Calculated properties

Within MACE-MPA-0 (machine-learned potential), Se substituting for P (site 2 of 2) in Ga2NP in P1 (1 in 8) is found to have a substitution energy of -0.24 eV.
Substitutional Nb on the Sc site in L12 ScIr3 (1 in 8) was studied in DFT (PBEsol), where its substitution energy equals -0.32 eV.